Computed values

[DFT (PBEsol)] trigonal Ga2AlP3 in P3m1, (11-20) face, 7.7 Å slab: mean NN distance = 2.332 Å, height difference between the highest and lowest nuclei in the film = 6.239 Å, minimum nearest-neighbour distance = 2.318 Å
[PET-OMat-S (machine-learned potential)] orthorhombic MgSiN2 in Pna21, (010) surface, 6.5 Å film: surface formation energy = 1.93 J/m^2
[r2SCAN meta-GGA] monoclinic Ta3SbN4O4 in Cm (remark: doubtful): electron effective mass = 0.97 mₑ
[DFT-LDA] rhombohedral ordered Al0.5In0.5N in R-3m, (11-20) face, 7.6 Å slab: mean NN distance = 2.034 Å, height difference between the highest and lowest nuclei in the film = 6.415 Å, minimum nearest-neighbour distance = 1.910 Å